First-principles data

crystal, space group, system, functional, remark, workfunction [eV]
V2NiSe4, "C2/m, #12", "(010) face, 5.0 Å thick film", DFT (PBEsol), -, 5.08
GaScY, "Pnma, #62", "(001) face, 8.2 Å thick film", r2SCAN+SOC, -, 2.81
IrLaSbO, "P4/nmm, #129", "(100) face, 10.5 Å thick film", HSEsol+SOC, -, 3.62
Ni2TbGe2, "I4/mmm, #139", "(100) face, 8.0 Å thick film", DFT (PBEsol), -, 4.16
Cu3NiPt, "Imm2, #44", "(110) face, 6.3 Å thick film", DFT (r2SCAN), -, 5.11
Cu5CoTi6, "Cmm2, #35", "(010) face, 12.9 Å thick film", DFT (PBEsol), -, 4.32
ZrHfCSi, "P4/mmm, #123", "(110) face, 10.0 Å thick film", MS-B86bl, -, 4.35
AgAuPdLa, "R3m, #160", "(11-20) face, 6.9 Å thick film", hybrid DFT (HSE06), -, 3.73
Cu5Pd6Ta, "Cmmm, #65", "(010) face, 11.8 Å thick film", hybrid DFT (HSE06), -, 4.47
Sc2RuZn2, I4/mmm, "(110) surface, 4.5 Å film", DFT (PBEsol), -, 4.08
Sn2SiGe2, "C2/m, #12", "(010) face, 3.8 Å thick film", DFT (r2SCAN), -, 4.64
Ni3Rh, "Pmmn, #59", "(001) face, 8.8 Å thick film", DFT (r2SCAN), -, 4.79
Sb6S4Te5, -, "neutral vacancy on the Sb sublattice (site 5 of 6) in a sheet, cell size N_atoms = 30", DFT (r2SCAN), doubtful, 5.28
CoNi3Cu2, -, "(0001) film, about 12 Å thick, with Ru for the outermost Ni", hybrid DFT (HSE06), "doubtful: the run may have ended in a false, metastable or unconverged electronic or spin state", 5.84
CoTa4Si, "P4/mcc, #124", "(101) face, 7.7 Å thick film", DFT (r2SCAN), -, 4.29
platinum monosilicide, -, "(100) slab, around 8 Å in thickness", rev-vdW-DF2, -, 5.17
Mo2ReS5Te, Cm, "sheet, 1 layer", rVV10, doubtful, 4.81
PtSbAs, "P2_13, #198", "(001) face, 15.6 Å thick film", DFT (r2SCAN), -, 5.06
Sr2Ca6Ir, Fm-3m, "(111) surface, 13.0 Å film", r2SCAN+SOC, -, 2.74
Pt2Co, "I4/mmm, #139", "(100) face, 4.0 Å thick film", vdW-DF-cx, -, 4.65
SnNi, -, "(11-20) slab, around 14 angstroms thick, outermost tin swapped out for germanium", DFT (r2SCAN), -, 4.62
AgAuScY, -, "(110) slab, around 10 angstroms thick, outermost silver swapped out for zinc", MS0, -, 3.56
PtPd3, P-6m2, "(11-20) surface, 8.2 Å film", TASK, -, 4.38
TaHfTiSe6, "Cm, #8", "2D slab, 2-layer-thick film", r2SCAN+D3(BJ)+SOC, -, 5.10